First-principles data

Ru(Me-amd)2(CO)2 adsorbed on Ru(10-15) precovered with 5.9 O per nm², 1.69 nm² cell, Me-amd: N,N'-dimethylacetamidinate
functional: optB88-vdW//rev-vdW-DF2
remark: the same calculation in rev-vdW-DF2 missed its lab check on clean surfaces; the layer rearranges into a higher form than its reference, and a lower one may exist; the search may have missed a lower arrangement of the layer
adsorption energy (negative if bound): -3.94 eV

MoOF4* on O-precovered Mo(110), 10.7 O nm⁻², 1.12 nm² cell
functional: RPBE//rev-vdW-DF2
remark: the same calculation in rev-vdW-DF2 missed its lab check on clean surfaces; the layer rearranges into a higher form than its reference, and a lower one may exist; an adsorbed state may be short-lived; the layer has a lower arrangement that the search missed
adsorption energy (negative if bound): 0.15 eV